Q: What does DFT-r2SCAN give for MnCoNiZn (F-43m)?
A: The unscreened plasma energy of free electrons is 4.97 eV, the lowest plasmon is 15.00 eV, the plasmonic quality −ε1/ε2 at 633 nm is 0.07, the sunlight absorbed by an opaque piece is 43 %, the daylight through a 10 nm film is 21 % and the mean interband ε2 from 800 to 2500 nm is 22.

Task: estimate the DFT-r2SCAN result for In2Mg2La2Ba (R-3m).
Answer: unscreened plasma energy of free electrons 1.13 eV, least unscreened plasma energy over polarisations 0.71 eV, lowest plasmon 10.28 eV, plasmonic quality −ε1/ε2 at 633 nm 0.13, sunlight absorbed by an opaque piece 43 % and daylight through a 10 nm film 23 %

Q: What does DFT-r2SCAN give for AuCaSrSi3 (Fmmm)?
A: The unscreened plasma energy of free electrons is 1.89 eV, the least unscreened plasma energy over polarisations is 1.52 eV, the lowest plasmon is 13.45 eV, the sunlight absorbed by an opaque piece is 58 %, the daylight through a 10 nm film is 24 % and the width of hyperbolic range is 0.00 eV.

Task: estimate the DFT-r2SCAN result for Zn5Ni5Y2 (Pmmm).
Answer: unscreened plasma energy of free electrons 4.55 eV, least unscreened plasma energy over polarisations 3.77 eV, lowest plasmon 12.89 eV, plasmonic quality −ε1/ε2 at 633 nm 0.39, sunlight absorbed by an opaque piece 35 % and daylight through a 10 nm film 28 %

Task: estimate the DFT-r2SCAN result for Sr2GaGe (P21/m).
Answer: unscreened plasma energy of free electrons 2.10 eV, least unscreened plasma energy over polarisations 1.17 eV, lowest plasmon 11.71 eV, sunlight absorbed by an opaque piece 58 %, daylight through a 10 nm film 29 % and width of hyperbolic range 0.21 eV

Task: estimate the DFT-r2SCAN result for Al2Pd7Ca3 (R-3m).
Answer: unscreened plasma energy of free electrons 3.54 eV, least unscreened plasma energy over polarisations 3.09 eV, lowest plasmon 8.15 eV, plasmonic quality −ε1/ε2 at 633 nm 0.55, sunlight absorbed by an opaque piece 36 % and daylight through a 10 nm film 32 %

Q: What does DFT-r2SCAN give for Pb2Pd (I4/mcm)?
A: The unscreened plasma energy of free electrons is 5.84 eV, the least unscreened plasma energy over polarisations is 5.58 eV, the lowest plasmon is 11.76 eV, the plasmonic quality −ε1/ε2 at 633 nm is 0.65, the sunlight absorbed by an opaque piece is 29 % and the daylight through a 10 nm film is 20 %.

Task: estimate the DFT-r2SCAN result for Al3RhY2 (P6_3/mmc).
Answer: unscreened plasma energy of free electrons 2.60 eV, least unscreened plasma energy over polarisations 2.17 eV, lowest plasmon 15.33 eV, sunlight absorbed by an opaque piece 46 %, daylight through a 10 nm film 23 % and width of hyperbolic range 0.00 eV

Q: What does DFT-r2SCAN give for AuMgLaSi2 (I-4m2)?
A: The unscreened plasma energy of free electrons is 3.13 eV, the lowest plasmon is 14.42 eV, the sunlight absorbed by an opaque piece is 50 %, the daylight through a 10 nm film is 24 %, the width of hyperbolic range is 0.00 eV and the mean interband ε2 from 800 to 2500 nm is 18.

Task: estimate the DFT-r2SCAN result for V7Ru6B8 (P6/m).
Answer: unscreened plasma energy of free electrons 2.38 eV, least unscreened plasma energy over polarisations 1.57 eV, sunlight absorbed by an opaque piece 39 %, daylight through a 10 nm film 13 %, width of hyperbolic range 0.00 eV and mean interband ε2 from 800 to 2500 nm 49

Q: What does DFT-r2SCAN give for Ga2PdMg2 (C2/m)?
A: The unscreened plasma energy of free electrons is 6.08 eV, the least unscreened plasma energy over polarisations is 4.95 eV, the lowest plasmon is 13.59 eV, the plasmonic quality −ε1/ε2 at 633 nm is 0.77, the sunlight absorbed by an opaque piece is 27 % and the daylight through a 10 nm film is 28 %.

Task: estimate the DFT-r2SCAN result for Ga5Zn12Ca2 (R-3m).
Answer: unscreened plasma energy of free electrons 4.72 eV, least unscreened plasma energy over polarisations 4.44 eV, lowest plasmon 12.75 eV, plasmonic quality −ε1/ε2 at 633 nm 0.56, sunlight absorbed by an opaque piece 24 % and daylight through a 10 nm film 11 %

Task: estimate the DFT-r2SCAN result for Li3Pd3Zn2 (R3m).
Answer: unscreened plasma energy of free electrons 5.61 eV, plasmonic quality −ε1/ε2 at 633 nm 0.84, sunlight absorbed by an opaque piece 27 %, daylight through a 10 nm film 36 %, width of hyperbolic range 0.00 eV and mean interband ε2 from 800 to 2500 nm 41

Task: estimate the DFT-r2SCAN result for Rh3La4 (I-43d).
Answer: unscreened plasma energy of free electrons 2.38 eV, lowest plasmon 10.64 eV, sunlight absorbed by an opaque piece 43 %, daylight through a 10 nm film 20 % and mean interband ε2 from 800 to 2500 nm 36

Task: estimate the DFT-r2SCAN result for Zn4Ni2Ca3 (C2/m).
Answer: unscreened plasma energy of free electrons 4.15 eV, least unscreened plasma energy over polarisations 3.78 eV, lowest plasmon 11.61 eV, plasmonic quality −ε1/ε2 at 633 nm 0.64, sunlight absorbed by an opaque piece 33 % and daylight through a 10 nm film 33 %

Q: What does DFT-r2SCAN give for Pd6Ca2Ge (P-3m1)?
A: The unscreened plasma energy of free electrons is 4.51 eV, the least unscreened plasma energy over polarisations is 3.60 eV, the plasmonic quality −ε1/ε2 at 633 nm is 0.06, the sunlight absorbed by an opaque piece is 41 %, the daylight through a 10 nm film is 28 % and the width of hyperbolic range is 0.00 eV.